DFT results

[HSE] CoRhTaZn (space group I-4m2, no. 119), neutral Co_Rh, supercell of 32 atoms: D(E) averaged from about 0.4 eV below to about 0.4 eV above EF = 0.265 states/eV per atom
[HSEsol] Al2GaN3, (010)-oriented film, film thickness ~14 Å, {110}-oriented with respect to the parent cubic axes, In in place of the outermost Al: theoretical energy band gap = 2.54 eV
[SevenNet-l3i5 (machine-learned potential)] Co8GeSi3 (space group Pm, no. 6): mixing enthalpy with respect to Pnma Co2Si and Pnma Co2Ge = 5.986 meV atom⁻¹
[HSE] Be2Zr (space group P6/mmm), (11-20) surface, 9.5 Å film (remark: doubtful: it includes the strain energy of another functional's geometry): surface formation energy = 2.61 J m-2
[r²SCAN] GeSe2Sn (space group P3m1, no. 156), neutral v_Ge (site 2 of 3), supercell of 36 atoms: average outward movement of the atoms coordinating the defect site = 0.171 Å, largest displacement of a host atom = 0.480 Å
[HSE] Si2Ti2W(101) (space group P4/mbm, no. 127), 10.6-Å-thick slab: work function Φ = 3.99 eV
[HSE] AuTa, (101)-oriented film, film thickness ~12 Å, {111}-oriented with respect to the parent cubic axes, V in place of the outermost Ta: D(E) averaged from about 0.2 eV below to about 0.2 eV above EF = 0.476 states/eV per atom, spin polarization near EF = -4.81 %, largest single-site spin moment (m_max) = 2.806 Bohr magnetons
[GGA-PBEsol] Cu2HfSc3(110) (space group P4/mmm, no. 123), 9.0-Å-thick slab: D(E) averaged from about 0.2 eV below to about 0.2 eV above EF = 1.151 states/eV per atom
[optB88-vdW] GeSeSnTe (space group Cm, no. 8), Sb_Se, sublattice concentration 1/9 (remark: doubtful: it includes the strain energy of another functional's geometry): energy of substitution = 1.12 eV
[r²SCAN] AlCo2Hf (space group Fm-3m, no. 225), Ta_Hf, sublattice concentration 1/8: energy of substitution = 0.05 eV
[HSE06+D3(BJ)] Se8Sn2TaZr (space group P2/m, no. 10), neutral v_Sn, 36-atom simulation cell, with respect to the elemental phases (remark: doubtful: it includes the strain energy of another functional's geometry): defect formation enthalpy ΔHf = 3.25 eV
[r²SCAN] In2Ga2STe5 (space group Cm), (010) surface, 8.3 Å film: ionization potential (IP) = 5.63 eV